First-principles data

With DFT (r2SCAN), we obtain for Ba₃Cu₂Er₂O₁₀Pt in No. 12 a bulk modulus of 120 GPa.